Simulation summary

OH-terminated m-HfO<sub>2</sub>(-111) (terminal OH: 2.3 nm⁻², bridging OH: 2.3 nm⁻²), C atom (bonded to 2 H and 2 C) of intact adsorbed Si(nPr)(OMe)3, coverage 0.76 per nm²; PBEsol ΔSCF on r2SCAN+rVV10 geometries (remark: not checked against measurements); core-level C 1s binding-energy shift (relative to C bonded to 2 H and 2 C in gaseous Si(nPr)(OMe)3): -1.28 eV
α-cristobalite SiO2(101) with 4.9 single silanols per nm², C atom (in C9H17HfN2O3; bonded to 3 H and N; one of 4 alike) of the adsorbed product of the step O-Hf(C5H5)(NMe2)2* + O3 → O-Hf(NMe2)2(C5H5O3)* (earlier: HfCp(NMe2)3 binds at O-H and loses NMe2 as HNMe2), coverage 0.61 per nm²; r2SCAN ΔSCF on r2SCAN+rVV10 geometries (remark: not checked against measurements; the product may have lower forms); binding-energy shift of the C 1s photoelectron line from that of C with 3 H and one N as bonded neighbours in the gaseous HfCp(NMe2)3 precursor: 0.31 eV; initial-state contribution to the C 1s core-level shift relative to C bonded to 3 H and N in gas-phase HfCp(NMe2)3: 0.89 eV; C 1s XPS shift, final-state part (ref. C bonded to 3 H and 1 N in HfCp(NMe2)3 gas): -0.58 eV
bare Mo(110), C atom (in C5H5; bonded to H and 2 C, and to Mo of the surface) of the adsorbed product of the step RuCp2 → Ru(C5H5)* + C5H5*, coverage 0.89 per nm²; PBEsol ΔSCF on r2SCAN+rVV10 geometries (remark: not checked against measurements; the product may have lower forms); ΔBE(C 1s) vs. C bonded to H, 2 C and Ru in RuCp2(g) after adding Φ of the adsorbate-free surface: -1.32 eV
nitrided SiO<sub>2</sub> film on a 4H-SiC(11-20) substrate, C atom (bonded to 3 Si at 1.78 to 1.79 Å; 0.0 Å from the defect's centre; 0.7 Å into the 4H-SiC from the interface) at a C dangling bond (backed by three Si) (charge -1; 0.7 Å into the 4H-SiC from the interface) in a stack; PBEsol ΔSCF on HSE06 geometries (remark: atoms' shifts narrowly missed their lab check; one small model of the interface); C 1s BE shift vs. the same atom without the defect: -2.28 eV; C 1s binding-energy shift excluding final-state screening, vs. the same atom with no defect: -1.85 eV; final-state relaxation contribution to the C 1s BE shift vs. the same atom with no defect: -0.43 eV
Ru(0001) surface with a 1/4 ML p(2×2) oxygen adlayer in hcp hollow sites, C atom (bonded to 3 H and C; one of 4 alike) of intact adsorbed SiH3(NiPr2), coverage 0.99 per nm²; RPBE ΔSCF on r2SCAN+rVV10 geometries (remark: not checked against measurements; at best metastable, as a reacted form is lower; the hole is probably overscreened in this small cell); binding-energy shift ΔE<sub>B</sub> of the C 1s level from that of C bound to 3 H and one C in gaseous SiH<sub>3</sub>(NiPr<sub>2</sub>) after addition of the adsorbate-free surface's work function φ: -0.82 eV
chlorine-passivated Si(100)-2×1 surface with a single Cl on every dimer atom, C atom (in C2H6Al; bonded to 3 H and Al; one of 2 alike) of reacted AlMe3 (split into C2H6AlCl (with Cl from the slab, with no bond to the surface) and CH3 (on Si)), coverage 0.85 per nm²; r2SCAN ΔSCF on r2SCAN+rVV10 geometries (remark: not checked against measurements; other products may be lower); C 1s photoelectron binding-energy shift ΔE<sub>b</sub>, taking C bonded to 3 H and Al in gaseous (CH3)3Al as zero: -0.61 eV; initial-state contribution to the C 1s core-level shift relative to C bonded to 3 H and Al in gas-phase AlMe3: 0.51 eV; final-state (screening) part of the C 1s shift (relative to C bonded to 3 H and Al in gaseous AlMe3): -1.12 eV
bare TiN(100), C atom (bonded to H, O and C, and to Ti of the surface) of intact adsorbed butanal, coverage 0.86 per nm²; RPBE ΔSCF on r2SCAN+rVV10 geometries (remark: not checked against measurements); core-level C 1s binding-energy shift (relative to C bonded to H, O and C in gaseous butanal, after adding the adsorbate-free surface's work function): -6.33 eV
bare NiSi (010) substrate (Pnma axes, b < a, c), C atom (bonded to 3 H and C; one of 3 alike) of intact adsorbed GaEt3, coverage 0.89 per nm²; r2SCAN ΔSCF on r2SCAN+rVV10 geometries (remark: not checked against measurements; the thin slab distorts; the surface is metastable, as it has a lower form; partly dissociated, with a bond stretched by over 18%; at best metastable, as a reacted form is lower); C 1s binding energy plus adsorbate-free surface work function, minus the 1s binding energy of C bonded to 3 H and C in gaseous triethylgallium: -1.48 eV; initial-state part of the C 1s shift (relative to C bonded to 3 H and C in gaseous GaEt3, after adding the adsorbate-free surface's work function): 0.60 eV; final-state (screening) part of the C 1s shift (relative to C bonded to 3 H and C in gaseous GaEt3, after adding the adsorbate-free surface's work function): -2.08 eV
bare, unpassivated (10-10) AlN, C atom (bonded to H, N and C; one of 2 alike) of intact adsorbed pyridine, coverage 1.08 per nm²; PBEsol ΔSCF on r2SCAN+rVV10 geometries (remark: not checked against measurements; less sure, as electrons probably drifted into a level that the hole pulls down); core-level C 1s binding-energy shift (relative to C bonded to H, N and C in gaseous pyridine): -0.13 eV
β-Si<sub>3</sub>N<sub>4</sub> (0001) facet functionalized with NH<sub>2</sub> at 6.0/nm² and NH at 6.0/nm², C atom (in C3H9HfO3; bonded to 3 H and O; one of 3 alike) of the adsorbed product of the step N-H* + Hf(OMe)4 → N-Hf(OMe)3* + MeOH, coverage 0.67 per nm²; PBEsol ΔSCF on r2SCAN+rVV10 geometries (remark: not checked against measurements; the product may have lower forms); C 1s core-level shift vs. C bonded to 3 H and O in gaseous hafnium tetramethoxide: -1.98 eV
clean C54-TiSi<sub>2</sub>(001), C atom (bonded to 2 C and F) of intact adsorbed hexafluorobutadiene, coverage 0.64 per nm²; PBEsol ΔSCF on r2SCAN+rVV10 geometries (remark: not checked against measurements; the thin slab distorts; the surface is metastable, as it has a lower form; at best metastable, as a reacted form is lower); core-level C 1s binding-energy shift (relative to C bonded to 2 C and F in gaseous C4F6, after adding the adsorbate-free surface's work function): -2.87 eV
amorphous InGaZnO<sub>4</sub> with 6.9 OH groups/nm², C atom (in C2H6Si; bonded to 3 H and Si; C-Si 1.88 Å) of the adsorbed product of the step O-H* + O-SiMe2(NMe2)* → (O)2SiMe2* + HNMe2 (earlier: SiMe2(NMe2)2 binds at O-H and loses NMe2 as HNMe2), coverage 0.86 per nm²; r2SCAN ΔSCF on r2SCAN+rVV10 geometries (remark: not checked against measurements; one small patch, and a learned potential made the glass; the surface is metastable, as it has a lower form; the product may have lower forms); C 1s BE shift referenced to C attached to 3 H and one Si in BDMADMS vapor: -0.82 eV; initial-state C 1s binding-energy shift vs. C bound to 3 H and Si in gas-phase bis(dimethylamino)dimethylsilane: 0.22 eV; final-state effect on the carbon 1s binding energy shift measured from C with 3 H and one Si as bonded neighbours in Me2Si(NMe2)2 vapour: -1.04 eV
hydroxylated (111)-oriented MgO slab with 13.1 bridged OH groups per nm², C atom (in C3H9Si; bonded to 3 H and Si; one of 3 alike) of the adsorbed product of the step O-H* + SiMe3(NMe2) → O-SiMe3* + HNMe2, coverage 1.09 per nm²; PBEsol ΔSCF on r2SCAN+rVV10 geometries (remark: not checked against measurements; the product may have lower forms); C 1s binding energy shift vs. C bound to 3 H and Si in gas-phase DMATMS: -1.79 eV
pristine p(2×2)-reconstructed Ge(100) with buckled dimers, C atom (bonded to 3 H and C) of intact adsorbed EtOH, coverage 0.78 per nm²; HSE06 ΔSCF on r2SCAN+rVV10 geometries (remark: not checked against measurements); core-level C 1s binding-energy shift (relative to C bonded to 3 H and C in gaseous EtOH): -0.29 eV
Ir(111) surface with a 1/4 ML (2×2) oxygen overlayer in fcc hollow sites, C atom (in C4F5; bonded to F and 2 C, and to Ir of the surface; one of 2 alike) of reacted hexafluorobutadiene (split into F (on Ir) and C4F5 (on Ir and O)), coverage 0.98 per nm²; PBEsol ΔSCF on r2SCAN+rVV10 geometries (remark: not checked against measurements; other products may be lower); core-level C 1s binding-energy shift (relative to C bonded to 2 C and F in gaseous C4F6, after adding the adsorbate-free surface's work function): -2.57 eV
clean Si-Co-Si trilayer-terminated CoSi<sub>2</sub>(111), C atom (in C4F5; bonded to F and 2 C) of reacted hexafluorobutadiene (split into C4F5 (on Co and Si) and F (on Si)), coverage 0.91 per nm²; r2SCAN ΔSCF on r2SCAN+rVV10 geometries (remark: not checked against measurements; other products may be lower); core-level C 1s binding-energy shift (relative to C bonded to 2 C and F in gaseous C4F6, after adding the adsorbate-free surface's work function): -3.77 eV; initial-state part of the C 1s shift (relative to C bonded to 2 C and F in gaseous C4F6, after adding the adsorbate-free surface's work function): -0.51 eV; final-state (screening) part of the C 1s shift (relative to C bonded to 2 C and F in gaseous C4F6, after adding the adsorbate-free surface's work function): -3.26 eV